Computed values

When the (100) surface of beta-MoGe2 [I4/mmm] (6.6 Å film) is calculated with r2SCAN, the mean nearest-neighbour distance is 2.616 Å, the height difference between the highest and lowest nuclei in the film is 5.014 Å and the minimum atomic pair distance r$_{min}$ is 2.577 Å.
When the (11-20) face of UPt [R-3m] (4.3 Å thick film) is calculated with PBEsol, the mean nearest-neighbour distance is 2.745 Å, the height difference between the highest and lowest nuclei in the film is 2.772 Å and the minimum atomic pair distance r$_{min}$ is 2.642 Å.
We ran r2SCAN on the (1 1 0) face of CrRh [P4/mmm] (7.4 Å thick film) and found that its mean nearest-neighbour distance is 2.610 Å, its height difference between the highest and lowest nuclei in the film is 6.278 Å and its minimum atomic pair distance r$_{min}$ is 2.605 Å.
We ran r2SCAN on the (11-20) surface of SrTiSb2 [R-3m] (6.2 Å film) and found that its mean nearest-neighbour distance is 2.892 Å, its height difference between the highest and lowest nuclei in the film is 4.909 Å and its minimum atomic pair distance r$_{min}$ is 2.737 Å.
We ran r2SCAN+D3(BJ) on an ultrathin sheet of ordered HfSe$_{1.25}$Te$_{0.75}$ [Pm] (1-layer slab) and found that its mean nearest-neighbour distance is 2.720 Å, its vertical height h between the lowest and highest atoms is 3.671 Å, its unit-cell edge length a is 6.648 Å and its b is 7.691 Å.
We ran HSE06 on the (0 1 0) face of Sc$_{2}$InAl$_{2}$N$_{5}$ [Imm2] (6.6 Å thick film) and found that its mean nearest-neighbour distance is 2.114 Å, its height difference between the highest and lowest nuclei in the film is 4.551 Å and its minimum atomic pair distance r$_{min}$ is 1.994 Å.
We ran r2SCAN on the (0 1 0) face of Nb$_{3}$As$_{2}$P [Imm2] (10.2 Å thick film) and found that its mean nearest-neighbour distance is 2.528 Å, its height difference between the highest and lowest nuclei in the film is 8.777 Å and its minimum atomic pair distance r$_{min}$ is 2.411 Å.
When the (1 1 0) face of francium astatide [Pm-3m] (9.9 Å thick film) is calculated with HSE06, the mean nearest-neighbour distance is 4.119 Å, the height difference between the highest and lowest nuclei in the film is 6.761 Å and the minimum atomic pair distance r$_{min}$ is 4.091 Å.
When the (11-20) surface of Ca2BiS [R-3m] (4.0 Å film) is calculated with r2SCAN, the mean nearest-neighbour distance is 2.774 Å, the height difference between the highest and lowest nuclei in the film is 1.755 Å and the minimum atomic pair distance r$_{min}$ is 2.686 Å.
When the (100) surface of BaMnRhP2 [I-4m2] (5.9 Å film) is calculated with PBEsol, the mean nearest-neighbour distance is 2.445 Å, the height difference between the highest and lowest nuclei in the film is 4.137 Å and the minimum atomic pair distance r$_{min}$ is 2.211 Å.
We ran HSE06 on the (11-20) face of CaAl2Si2-type BaMg$_{2}$As$_{2}$ (11.2 Å thick film) and found that its mean nearest-neighbour distance is 2.771 Å, its height difference between the highest and lowest nuclei in the film is 9.035 Å and its minimum atomic pair distance r$_{min}$ is 2.601 Å.
When the (11-20) face of nickel trifluoride [R-3] (9.6 Å thick film) is calculated with PBEsol, the mean nearest-neighbour distance is 1.811 Å, the height difference between the highest and lowest nuclei in the film is 9.315 Å and the minimum atomic pair distance r$_{min}$ is 1.718 Å.
When the (11-20) face of Cs$_{5}$AuAs$_{2}$ [R-3m] (15.3 Å thick film) is calculated with HSE06, the mean nearest-neighbour distance is 3.197 Å, the height difference between the highest and lowest nuclei in the film is 13.66 Å and the minimum atomic pair distance r$_{min}$ is 2.502 Å.
We ran PBEsol on a (10-10)-oriented film of YPt$_{2}$Sn (≈12 Å thick, Pt → Ni substitution at the outermost Pt sites) and found that its mean nearest-neighbour distance is 2.634 Å, its vertical height h between the lowest and highest atoms is 9.728 Å and its d$_{NN}$ between a substituted site and the rest of the film is 2.505 Å.
When the (11-20) face of copper gallium telluride [P3m1] (4.2 Å thick film) is calculated with r2SCAN, the mean nearest-neighbour distance is 2.516 Å, the height difference between the highest and lowest nuclei in the film is 2.818 Å and the minimum atomic pair distance r$_{min}$ is 2.497 Å.
When the (0 0 1) face of TiPt$_{4}$ [Imma] (14.0 Å thick film) is calculated with r2SCAN, the mean nearest-neighbour distance is 2.671 Å, the height difference between the highest and lowest nuclei in the film is 12.46 Å and the minimum atomic pair distance r$_{min}$ is 2.645 Å.
When the (001) surface of cubic Zr2C [Fd-3m] (7.0 Å film) is calculated with r2SCAN, the mean nearest-neighbour distance is 2.259 Å, the height difference between the highest and lowest nuclei in the film is 4.716 Å and the minimum atomic pair distance r$_{min}$ is 2.235 Å.
We ran HSE06 on the (0 1 0) face of orthorhombic beryllium silicon nitride (14.4 Å thick film) and found that its mean nearest-neighbour distance is 1.708 Å, its height difference between the highest and lowest nuclei in the film is 12.93 Å and its minimum atomic pair distance r$_{min}$ is 1.614 Å.
When the (1 0 0) face of plutonium oxyfluoride [P4/nmm] (7.8 Å thick film) is calculated with PBEsol, the mean nearest-neighbour distance is 2.272 Å, the height difference between the highest and lowest nuclei in the film is 5.783 Å and the minimum atomic pair distance r$_{min}$ is 2.186 Å.
When a (001)-oriented film of LiCaAs (≈8 Å thick, Ca → Sr substitution at the outermost Ca sites) is calculated with PBEsol, the mean nearest-neighbour distance is 2.662 Å, the vertical height h between the lowest and highest atoms is 7.105 Å and the d$_{NN}$ between a substituted site and the rest of the film is 2.901 Å.
We ran r2SCAN on the (1 1 0) face of ordered Hf$_{2.5}$Zr$_{0.5}$Co$_{2}$ [P4/mmm] (8.9 Å thick film) and found that its mean nearest-neighbour distance is 2.653 Å, its height difference between the highest and lowest nuclei in the film is 6.780 Å and its minimum atomic pair distance r$_{min}$ is 2.540 Å.
When the (110) surface of LaCu2 [I41/amd] (12.7 Å film) is calculated with r2SCAN, the mean nearest-neighbour distance is 2.616 Å, the height difference between the highest and lowest nuclei in the film is 11.10 Å and the minimum atomic pair distance r$_{min}$ is 2.394 Å.
We ran HSE06 on the (010) surface of In2PAs [Cm] (4.2 Å film) and found that its mean nearest-neighbour distance is 2.519 Å, its height difference between the highest and lowest nuclei in the film is 2.857 Å and its minimum atomic pair distance r$_{min}$ is 2.485 Å.
We ran PBEsol on a (100)-oriented film of BaAuNiSn$_{2}$ (thickness: approx. 9 Å, indexing: ordered cell, substitution: Ge for outermost Sn) and found that its mean nearest-neighbour distance is 2.698 Å, its vertical height h between the lowest and highest atoms is 7.149 Å and its d$_{NN}$ between a substituted site and the rest of the film is 2.368 Å.